Zn7Ga3 (space group No. 2) was studied in PBEsol, where its cell length a equals 3.796 angstrom, its b equals 5.054 angstrom and its lattice parameter c equals 8.297 angstrom.